PBE0-D4//rev-vdW-DF2 run on gaseous Al3(NMe2)3H6 in the saturated vapor over solid Al3(NMe2)3H6, molecular crystal, space group P21/c, 4 formula units per primitive cell (remark: the same calculation in rev-vdW-DF2 missed its lab check on differences between like compounds; melting and decomposition are ignored; this method overstates metal-organics' vapor pressures, on average over tenfold) finished: mole fraction at the temperature giving a vapor pressure of 1 Torr = 1
ωB97M-V//ωB97X-D3(BJ) run on gas-phase dissociative ionization e⁻ + SiCl3(OiPr) → SiCl3⁺ + OiPr + 2 e⁻ (remark: not checked against measurements) finished: 0 K thermochemical limit for the reaction = 12.90 eV
r²SCAN+rVV10 run on Hf₂Si₂O₅N₂ (amorphous), reaction Si-O + H2O → Si-OH + H-O of one molecule with one Si-O bond, at one 1.59 Å bond picked as typical, with the attacked Si bonded to 3 O and 1 N, and the leaving O to 2 Si at an angle of 171° to the bond, in the product (remark: a learned potential made the glass; other bonds change too; the attacked bond doesn't fully break) finished: atoms-in-molecules (AIM) charge on the Si undergoing attack = 3.20 e, atoms-in-molecules (AIM) net charge of the leaving oxygen = -1.53 e, AIM charge on the oxygen atom from the reactant molecule = -1.42 e, AIM charge on the hydrogen atom being transferred = 0.64 e
r²SCAN+rVV10 run on bare amorphous InGaZnO4, surface O atom (bonded to 2 Ga, and to In of the adsorbate; 0.3 Å below the adsorbate-free surface's top heavy atom) beside intact adsorbed (3-dimethylaminopropyl)dimethylindium, coverage 0.86 per nm² (remark: one small patch, and a learned potential made the glass; partly dissociated, with a bond stretched by over 18%; at best metastable, as a reacted form is lower) finished: length of the shortest oxygen–gallium bond = 1.82 angstrom, longest O–Ga bond length = 2.06 angstrom, O(surface)-In(adsorbate) bond distance = 2.09 angstrom
r²SCAN with semicore states run on non-crystalline Ga-Zn oxide of metal composition Ga:Zn = 5:1, Ga atom (bonded to 4 O at 1.77 to 1.88 Å) (the higher in coupling of 2 such), defect-free, quenched sample 2 (remark: such values missed their lab check; a learned potential made the glass) finished: ⁷¹Ga C_Q = -22.5 MHz
r²SCAN+rVV10//rev-vdW-DF2 run on the reaction CH3C(CH3)NCCH* → CH3C(CH3)N* + CHC* on Co/Si-terminated CoSi(100) (remark: the same calculation in rev-vdW-DF2 missed its lab check; the barrier may be too low, as DFT didn't follow the whole path; the slab's lower magnetic state isn't used) finished: transition-state energy relative to the adsorbed reactant = 0.60 eV, saddle-point energy with respect to the gaseous reactant = -2.25 eV
ωB97M(2)//PBE0-D3(BJ) run on gas-phase reaction Ge(NMe2)(OH)3 → Ge(NMe2)(OH)2 + OH (remark: not checked against measurements) finished: BDE at 298 K = 437.0 kJ mol⁻¹
BEEF-vdW on rev-vdW-DF2 geometries run on bare W(110) substrate, ordered monolayer of the phosphonic acid C12H27O3P (R-PO(OH)2 → RPO3H* + ½ H2, R = dodecyl) (remark: not checked against measurements; a small difference, which magnifies errors) finished: energy change per molecule added on taking the packing density from 3.54 to 4.04 per nm² (negative if energy is released) = -2.5 eV, energy change per molecule added on taking the packing density from 4.04 to 4.72 per nm² (negative if energy is released) = -3.7 eV